Computed values

Calculations on the TS of the ligand exchange NbI5(g) + SiH(CH3)3(g) → NbHI4(g) + SiI(CH3)3(g) (S = 0 pathway) with ωB97X-D3(BJ) yield a r_Si–I (forming bond) of 2.76 Å and a Mayer bond order (MBO) of the Si–I bond being formed of 0.59.